crystal & space group & case & theory & remark & result \\
\hline
Zr2CN & Pmmm & B replacing N, +3% (100) biaxial strain ({110} of the parent cubic lattice), 1 out of 8 replaced & r2SCAN meta-GGA & - & DOS within ~0.4 eV of EF 0.206 states/eV per atom \\
Ti2SiGe (1 1 0) & P2/m & 9.1 Å thick film & DFT (PBE) & - & E_vac − EF 4.5 eV \\
HfIr3 & - & thin film exposing the (111) face, around 9 angstroms thick, outermost hafnium swapped out for vanadium & DFT (PBEsol) & - & mean NN distance 2.606 angstrom; thickness t measured between outermost atomic centres 6.588 angstrom; distance from a substituted site to the nearest host atom in the film 2.532 angstrom \\
TiPdSi2 (1 0 0) & Pmn21 & 7.8 Å thick film & DFT (PBEsol) & - & DOS within ~0.2 eV of EF 0.468 states/eV per atom \\
In2SeS & Pmn21 & - & PBE+D3(BJ) & doubtful: it includes the strain energy of another functional's geometry & formation energy per atom -0.5 eV per atom \\
Mo & Im-3m & - & DFT (PBEsol) & - & DOS within ~0.4 eV of EF 0.655 states/eV per atom \\
Hg2PBr & R3m & (11-20) surface, 4.3 Å film & DFT (PBE) & - & calculated minimum direct energy gap 2.462 eV \\
Ge3Sn2Si3 & Cm & - & DFT (PBEsol) & - & cell volume per atom 24 Å3/atom \\
InAl2BP4 & Pm & - & HSE06@PBE & - & calculated band-gap energy 1.3 eV \\
CoRh2Al3 & P-3m1 & - & DFT (PBE) & - & GH 100.9 GPa; Young's modulus E in the Hill approximation 257.1 GPa; Γ-point frequency of the computational cell's topmost phonon branch 335.8 cm-1; Drude plasma energy ħω_p averaged over directions 4.463 eV; ωp (basal plane) 4.472 eV; c-axis unscreened plasma energy 4.444 eV \\
Pb2SnSe2Te (0 1 0) & Imm2 & 9.3 Å thick film & AM05 & - & valence band maximum below the vacuum level 4.2 eV \\
RuMo3Si8 & Cmmm & neutral Mo vacancy (site 1 of 2), 24-atom cell, from the pure elements & DFT (PBEsol) & - & defect formation enthalpy ΔHf 2.2 eV \\
BiSbSeTe2 & P2/m & - & PBE+D3 & doubtful: it includes the strain energy of another functional's geometry & formation energy per atom -0.2 eV per atom \\
Al & - & thin film exposing the (0001) face, around 12 angstroms thick, outermost aluminum swapped out for indium & r2SCAN meta-GGA & - & DOS within ~0.2 eV of EF 0.446 states/eV per atom \\
hexagonal graphite (C) & - & neutral monovacancy (site 2 of 2), 48-atom simulation cell, +3% equibiaxial strain parallel to (0001) & DFT-LDA & doubtful: the cell's symmetry or starting geometry may have kept it from a lower structure & total magnetization of the cell 2.002 μB; maximum local spin moment 0.186 μB \\
anhydrite II (CaSO4) & - & Y replacing Ca, dopant: Y, 16.7% & DFT (PBEsol) & - & a-axis lattice constant 7.013 angstrom; unit-cell parameter b 6.183 angstrom; cell length c 7.024 angstrom; mean dopant-site bond length (CN = 8) 2.447 angstrom; change in average atomic volume 0.566 % \\
Hf3TiS8 & P2/m & neutral missing S atom (site 2 of 3), 24-atom cell, μi = μi(pure element) & rev-vdW-DF2 & - & defect formation enthalpy ΔHf 3.0 eV \\
MgSc2Ga2 & P4/mbm & - & DFT (PBEsol) & - & formation energy per atom -0.5 eV per atom \\
Ga4AlAs5 & Cm & - & PET-OMat-S (machine-learned potential) & - & cell volume per atom 24 Å3/atom \\
LaRu2Cd2B & P4/mmm & Ag substituting for Ru, 1 in 8 & DFT (PBE) & doubtful: it includes the strain energy of another functional's geometry & substitution energy E_sub 0.3 eV \\
PdSeS & P21/c & neutral missing Pd atom (site 2 of 2), 24-atom cell, μi = μi(pure element) & SevenNet-0 (machine-learned potential) & doubtful: it includes the strain energy of another functional's geometry & defect formation enthalpy ΔHf 1.1 eV \\
ZrSnS4 & P2/m & sheet, 1 layer & HSE03 & - & valence band maximum below the vacuum level 7.0 eV \\
Al2NP & Cm & Ge replacing P, at a (10-10) biaxial strain of -2.25% (ordered structure's axes), site fraction 1/8 & DFT (PBE) & - & calculated electronic gap between occupied and empty levels 0.000 eV \\
TiGeSi (0 1 0) & P21/c & 9.8 Å thick film & DFT (PBEsol) & - & surface formation energy 2.1 J m⁻² \\